DFT results

Task: estimate the DFT-r2SCAN result for BiRuO3 (R3c) (remark: doubtful: it includes the strain energy of another functional's geometry).
Answer: ΔH_f -1.09 eV/atom

Q: What does DFT-PBE give for ordered Zn0.25Cd0.75O (Pm-3m) (remark: doubtful: the cell and its end members may not have kept one structure)?
A: The ΔE_mix vs. Fm-3m CdO and Fm-3m ZnO is 67.55 meV/atom.

Task: estimate the DFT-PBE result for a (0001)-cut slab of LiNbO3 (LN) (~9 Å thick).
Answer: E_vac − E_VBM 6.65 eV

Q: What does optB88-vdW give for a sheet of MoReS2Se2 (Cm) (2 layers)?
A: The density of states within about 0.2 eV of the Fermi energy is 0.442 states/eV per atom.

Q: What does DFT-PBEsol give for the Nb2RuPt(110) surface (P4/mmm) (6.0 Å thick)?
A: The density of states within about 0.2 eV of the Fermi energy is 1.055 states/eV per atom.

Task: estimate the SevenNet-l3i5 (machine-learned potential) result for ordered Al0.25In0.75P0.25As0.75 (Amm2).
Answer: G_H 27.42 GPa, VRH Young's modulus 70.77 GPa, ΔE_mix vs. Amm2 In4PAs3 and Amm2 Al4PAs3 8.586 meV/atom, Poisson's ratio ν_H in the Hill approximation 0.291, empirically predicted hardness H_V 4.140 GPa and v_L (polycrystal) 4.412 km/s

Task: estimate the DFT-r2SCAN result for neutral O at an interstitial site (O_i) in Hf2TiC3 (P-3m1) (periodic cell with 24 atoms).
Answer: maximum host-atom displacement 0.244 angstrom

Q: What does DFT-PBEsol give for a neutral O vacancy (site 3 of 4) in BaSrTi2O6 (Pm) (30-atom cell) (remark: doubtful: the moment doesn't fit the electron count, so bands are partly filled on this k-mesh)?
A: The net spin magnetisation per cell is 0.824 μB and the maximum spin magnetic moment on a single atom is 0.067 μB.

Q: What does MACE-MPA-0+D3(BJ) (machine-learned potential) give for Sb2SSeI2 (Pmc21)?
A: The ΔH_f is -0.53 eV/atom.

Task: estimate the DFT-PBEsol result for Li3Ga2AlS5O (Cm) (remark: doubtful).
Answer: average electron effective mass 0.67 m_e

Task: estimate the optB88-vdW result for CsSi (cesium monosilicide) (Cmcm) (remark: doubtful).
Answer: density of states within about 0.4 eV of the Fermi energy 0.489 states/eV per atom

Q: What does DFT-PBEsol give for the NbWO4(100) surface (P-42_1m) (4.9 Å thick)?
A: The E_surf is 1.54 J m⁻².

Q: What does DFT-PBE give for the ordered In0.8Ga0.2As(010) surface (Imm2) (10.8 Å thick)?
A: The mean NN distance is 2.602 angstrom, the film thickness (nucleus to nucleus) is 9.161 angstrom and the shortest nearest-neighbor distance is 2.505 angstrom.

Q: What does DFT-PBE give for wurtzite boron phosphide (P6_3mc)?
A: The ΔH_f is -0.42 eV/atom.
In experiments on BP (cubic, F-43m), the formation enthalpy is -115.5 kJ/mol, or -0.5985 eV/atom (298 K).

Task: estimate the PBE0@PBE result for As2Se3 (arsenic selenide) (C2/m).
Answer: calculated lowest direct bandgap 1.659 eV
Experimentally, As2Se3 (phase not stated) has a smallest direct gap of 2.0 eV (single crystal, 300 K, optical absorption).

Task: estimate the DFT (LDA) result for a substitutional Tl impurity at the Cd site (TlCd) in ordered Mg0.5Cd0.5SnO3 (R3) (1-in-4 replacement) (remark: doubtful: it includes the strain energy of another functional's geometry).
Answer: substitution energy E_sub 1.67 eV